Q: What does PBEsol give for the band of the Si-F stretch of F bonded to Si (4 modes per cell) on amorphous SiO2 with 4.1 F per nm² (1.5 nm² cell) (remark: such values missed their lab check in r2SCAN+rVV10; one small patch, and a learned potential made the glass)?
A: The intensity-weighted average harmonic wavenumber is 939 1/cm.